According to r2SCAN+rVV10+SOC, a nanosheet of InSbTe3 [Pnma, No. 62] (layer count 4) has a hole mass (harmonic mean over directions) of 0.406 m_e.
When Pt3Si (phase not stated) is measured, the formation enthalpy is -211 kJ/mol (298 K). At the vdW-DF2 level, monoclinic Pt3Si (remark: doubtful: it includes the strain energy of another functional's geometry) shows an energy of formation of -0.22 eV per atom.
At the mTASK level, a nanosheet of tungsten rhenium selenide WReSe4 [Pmmn, No. 59] (layer count 3) shows a density of states within about 0.2 eV of the Fermi level of 0.404 states/eV per atom.
According to r2SCAN, SrCaAu4Al2 intermetallic [C2/m, No. 12] has a density of 8.950 g/cm³, a mean distance to the nearest neighbour of 2.778 Å, a lattice constant a of 22.22 Å, a lattice constant b of 4.461 Å, a lattice constant c of 7.738 Å and a β of the conventional cell of 110.3 °.
According to PBEsol, Zn3CuSn3SiP8 [C2] has a volume of 21.0 Å³ per atom.
At the PBEsol level, Cd2Zn6SeSTe6 [Cm, No. 8] shows an energy of formation of -0.45 eV per atom.
At the HLE17 level, the (100) face of magnesium zinc selenide MgZnSe2 [Pmn2_1, No. 31] (slab thickness = 10.2 Å) shows an ionization potential of 7.37 eV.
According to TM, neutral antisite Mo on the Ti sublattice (MoTi) in Ti2MoBi intermetallic [P4/mmm, No. 123] (simulation box of 32 atoms) has a density of states within about 0.4 eV of the Fermi level of 0.752 states/eV per atom.